adsorbed H atom on the Si-terminated Mo3Si(110) surface precovered with 3.7 PF3/nm², 1.35 nm² cell by rev-vdW-DF2 -> shortest H–Mo bond length between adsorbate and surface 1.72 Å